Simulation summary

Compound  Space group  System  Functional  Remark  Result
alpha-copper diarsenate  -  neutral V_O defect (site 3 of 4), 44-atom cell  HSE  not the ground state  maximum host-atom displacement 0.306 Å
(11-20) Ga₂AlBAs₄ surface  R3m, No. 160  9.6 Å film  r²SCAN  -  conduction band minimum below the vacuum level 4.29 eV